HSE06 hybrid DFT predicts that the neutral manganese vacancy in H2MnAsO5 (C2/c) (36-atom cell, from the pure elements) (remark: not the ground state; doubtful: it includes the strain energy of another functional's geometry) has a defect formation enthalpy ΔHf of 9.68 eV. vdW-DF-cx gives the (010) facet of Ag4SiSe4 (Cm) (17.6 Å film) (remark: doubtful: it includes the strain energy of another functional's geometry) a specific surface energy of 0.36 J/m2.